Computed values

We ran HSE06 ΔSCF on r²SCAN+rVV10 geometries on a surface N atom (bonded to H and Si, and to Si of the adsorbate; donating an H bond to N; level with the adsorbate-free surface's top heavy atom) beside the adsorbed product of the step N-SiCl3* + H → N-SiCl2* + HCl (earlier: SiCl4 binds at N-H and loses Cl as HCl) on β-Si3N4(0001) termination carrying 6.0 NH2 + 6.0 NH per nm² (coverage 0.67 per nm²) (remark: its lab check passed, but had no case like this; the product may have lower forms) and found that its N 1s core ionization energy (relative to the vacuum level of the surface with no adsorbate, calibrated using one experimental peak) is 401.67 eV and its N 1s relative binding energy (substrate line set to zero) is 1.24 eV.
We ran r²SCAN+rVV10 on a Cl atom (in ClH2Si; bonded to Si) of the adsorbed product of the step Si-H* + SiH2Cl2 → Si-SiH2Cl* + HCl on Si0.5Ge0.5(100)-(2×1) slab whose dimer atoms each carry one H (coverage 0.82 per nm²) (remark: one random arrangement of the alloy; the product may have lower forms) and found that its Cl-Si bond distance is 2.07 angstrom and its vertical offset Δz from the highest non-H atom of the pre-adsorption surface is 3.2 angstrom.